{"formula": "freestanding HfO₂ membrane with (001) faces and 6 cation layers, derived from the monoclinic P21/c polymorph", "case": "2×1 cell, bare, doped with 1 Al for Hf and 1 F for O per 53 Å² cell, dopants in the outermost cation layer", "xc": "r2SCAN on r2SCAN+rVV10 geometries", "remark": "not checked against measurements; includes a lasting rearrangement of the host", "ΔE_sol per Al dopant, α-Al2O3 + HF → m-HfO₂ + H₂O [eV per Al]": -1.774, "doping-induced shift of the dopant-side vacuum level relative to the far-side vacuum level [eV]": 0.61}
{"formula": "C2/m β-Ga₂O₃ as a free-standing (100) film of 6 cation layers", "case": "indexed on a 12.2 × 3.0 × 5.8 Å cell, 2×1 cell, bare, doped with 1 Al for Ga per 35 Å² cell, dopants in the outermost cation layer", "xc": "r2SCAN on r2SCAN+rVV10 geometries", "remark": "not checked against measurements", "solution energy (taking up corundum and giving off β-Ga2O3) [eV per Al]": 0.257, "doping-induced shift of the dopant-side vacuum level relative to the far-side vacuum level [eV]": -0.05}
{"formula": "free-standing SnO₂(110) thin film (rutile, P42/mnm, 6 cation layers)", "case": "2×1 cell, bare, doped with 2 Al for Sn and 1 O vacancy per 43 Å² cell, dopants in the middle layers", "xc": "one-shot HSE06 on r2SCAN+rVV10 orbitals and geometries", "remark": "not checked against measurements", "solution energy (taking up corundum and giving off rutile SnO2) [eV per Al]": 1.039}
{"formula": "a free-standing (001) film of 6 cation layers cut from monoclinic (P21/c) ZrO2", "case": "2×1 cell, bare, doped with 1 Al for Zr and 1 interstitial H per 54 Å² cell, dopants in the middle layers", "xc": "one-shot HSE06 on r2SCAN+rVV10 orbitals and geometries", "remark": "not checked against measurements", "ΔE_sol(Al) (corundum + H₂O in, monoclinic ZrO₂ out) [eV per Al]": 0.964}
{"formula": "free-standing TiO₂(110) thin film (rutile, P42/mnm, 6 cation layers)", "case": "2×1 cell, bare, doped with 2 Al for Ti and 1 O vacancy per 38 Å² cell, dopants in the outermost cation layer", "xc": "LDA on r2SCAN+rVV10 geometries", "remark": "not checked against measurements", "solution energy (taking up corundum and giving off rutile TiO2) [eV per Al]": 0.948, "doping-induced shift of the dopant-side vacuum level relative to the far-side vacuum level [eV]": -0.40}